First-principles data

compound & space group & system & functional & average volume per atom [A^3/atom] \\
\hline
orthorhombic ordered SrNiSi2.5Ge0.5 & Amm2, no. 38 & under 4 GPa & r²SCAN+rVV10 & 17 \\
monoclinic GaAlS2Se & Cm, no. 8 & - & r2SCAN & 23 \\
rhombohedral Ca2Pd3Au & R-3m, no. 166 & - & PET-OMat-S (machine-learned potential) & 20 \\
B3N2P & Imm2 & - & PET-MAD-S 1.6 (machine-learned potential) & 8 \\